We ran r²SCAN on face-centered cubic gold and found that its average energy of the filled Au d states is -4.28 eV.